Computed values

formula, functional, result
rhodium homoepitaxy on the (100) surface at a growth temperature of 490 K and a growth rate of 0.003 ML/s, VASP (PBE), terrace barrier 0.800 eV; descent barrier 1.03 eV; log10 of the islands per cm² 12.21; seed left bare at 1 ML 31.7 %; atoms swapped into the seed 0.0 %
"Pd on Pd(100), at 325 K and 0.01 ML/s", VASP (PBE), terrace barrier 0.737 eV; descent barrier 0.901 eV; log10 of the islands per cm² 13.03; seed left bare at 1 ML 29.6 %; atoms swapped into the seed 0.0 %
"Cu on Rh(100), at 450 K and 0.5 ML/s", VASP (PBE), terrace barrier 0.561 eV; log10 of the islands per cm² 12.06; seed left bare at 1 ML 7.99 %; atoms swapped into the seed 0.0 %